Task: estimate the HSE06 on r²SCAN geometries result for an O atom (bonded to 2 Ga and 1 Zn; 3.31 Å from the defect) at an O vacancy (charge 0; the missing O was bonded to 1 In, 1 Ga and 2 Zn; nearest metals Ga at 1.7 Å, Zn at 1.7 Å, In at 2.6 Å, Zn at 2.8 Å and Ga at 3.7 Å) in amorphous InGaZnO$_4$ cooled from the melt at 3 K/ps (remark: such values missed their lab check; a learned potential made the glass).
Answer: quadrupole coupling C_Q of ¹⁷O 6.30 MHz